| compound | space group | case | functional | remark | substitution energy [eV] |
|---|---|---|---|---|---|
| GaAl5P3As3 | P3m1 | Zn substituting for Al (site 3 of 5), 1 in 20 | WC | doubtful: it includes the strain energy of another functional's geometry | 1.23 |
| Ta₃CN₂ | #155 | point defect Mo_Ta, 1 out of 12 | DFT-LDA | doubtful: it includes the strain energy of another functional's geometry | 0.49 |
| Ti₃WAl₈ | #38 | point defect Mn_Ti (site 2 of 3), 1 out of 9 | GGA-PBE | doubtful: it includes the strain energy of another functional's geometry | 1.09 |
| InGaZnO₄ (IGZO) | #160 | point defect Sn_Ga, 1 out of 4 | GGA-PBE | - | 1.76 |